Calculated properties

Formula; Functional; Gate voltage at threshold [V]; log10(JG) [A/cm²]; Channel charge density [10¹²/cm²]; Effective metal work function [eV]
TiN/HfO2 (2.4 nm)/SiO2 (0.7 nm) stack with 1 Sc in the cap plane, 4 W in the contact plane and 2 O in the second plane; r²SCAN; 0.139; -5.83; 7.84; 4.35